compound & case & theory & remark & result \\
\hline
(CH3)2NNH2* on Ru(0001) bearing 3.1 pre-adsorbed N,N′-dimethylacetamidinate (Me-amd) ligands per nm² & 1.59 nm² cell, Me-amd: N,N'-dimethylacetamidinate & optB88-vdW//rev-vdW-DF2 & the same calculation in rev-vdW-DF2 missed its lab check on clean surfaces & adsorption energy E_ads (negative = bound) -0.43 eV \\
W(CO)6 adsorbed on hydroxylated bixbyite In2O3(111), with 3.4 bridging OH per nm² & coverage 0.56 per nm², intact & rev-vdW-DF2//r2SCAN+rVV10 & not checked against measurements; a bond of the surface opens & adsorption energy (negative if bound) -0.54 eV \\
CH3CH(CH3)OH adsorbed on CO-precovered Ir(111) with 7.8 CO per nm² & 1.03 nm² of surface per periodic cell & RPBE//rev-vdW-DF2 & the same calculation in rev-vdW-DF2 missed its lab check on clean surfaces; the layer rearranges into a higher form than its reference, and a lower one may exist & adsorption energy E_ads (negative = bound) 0.99 eV; adsorption energy relative to that on the clean surface (positive = destabilized) 0.96 eV \\
MoO2Cl2 on Si(111) terminated by one OH group per surface Si atom & coverage 0.87 × 10¹⁴ cm⁻², molecular state & RPBE-D3//r2SCAN+rVV10 & not checked against measurements; the gap nearly closes, so it's sensitive to the cell and method; an idealized termination; at best metastable, as a reacted form is lower in r2SCAN+rVV10 & adsorption energy (negative if bound) -0.65 eV \\